crystal & system & method & remark & result \\
\hline
clean W(110) & reaction MoO2Br2 → MoO2Br* + Br* at a full inhibitor layer of aniline (bound by aniline → C6H6N* + ½ H2; 2.7 per nm²), less one molecule per cell,, surface cell area 1.48 nm², p = 10 Pa & transition-state theory on rev-vdW-DF2//r2SCAN+rVV10 & not checked against measurements; the product can fall back, so it assumes a further step that takes 1 s; with estimated vibrations & base-10 logarithm of the per-site net rate in s⁻¹ at 250 °C, assuming no competing reactions -0.9; base-10 logarithm of the per-site net rate in s⁻¹ at 400 °C, assuming no competing reactions -0.5; base-10 logarithm of the per-site net rate in s⁻¹ at 550 °C, assuming no competing reactions -0.2 \\
pristine (100) surface of TiN & reaction Mo(CO)6 → Mo(CO)5* + CO* at a full inhibitor layer of 2,2,6,6-tetramethyl-3,5-heptanedione (enol) (bound by Hthd → C11H19O2* + ½ H2; 1.7 per nm²), in-plane cell area 1.78 nm² & optB88-vdW//r2SCAN+rVV10 & not checked against measurements; an unconfirmed saddle; its electronic state is in doubt & ΔE‡ (from the adsorbed state) 0.85 eV \\